compound, system, theory, remark, harmonic wavenumber (intensity-weighted mean) [cm-1], harmonic wavenumber with D in place of H [cm-1]
"hydroxylated α-cristobalite SiO2(101) (single silanols, 4.9 OH/nm²)", "band of the C-C stretch of CH3 bonded to C (mixed with the rock of CH3 bonded to C; the lower in wavenumber of 2 such; 4 modes per cell) at the reacting site after the step O-H* + Hf(NEt2)4 → O-Hf(NEt2)3* + HNEt2, lateral cell size 1.6 nm²", r2SCAN+rVV10, such values missed their lab check in r2SCAN+rVV10; the product may have lower forms, 915, 751